Calculated properties

crystal & symmetry & theory & maximum ρλ over the transport axes [×10⁻¹⁶ Ω m²] \\
\hline
Sr$_{2}$IrCuN & P4/mmm & r²SCAN & 28.6 \\